Calculated properties

Formula; Case; Theory; Average bond length between an O atom in the sixth atomic layer and its host neighbors [Å]
(2×2) reconstruction of clean GaAs(111)A; neutral O atom on As's site, surface cell area 1.66 nm²; r2SCAN+rVV10; 1.98